Al4 B1 Ga1 P6 [Cm, no. 8]
functional: PBEsol+D3(BJ)
calculated band gap: 1.0 eV

HfCu2Al [P63/mmc], (10-10) surface, 3.6 Å film
functional: rev-vdW-DF2
calculated band gap: 0.0 eV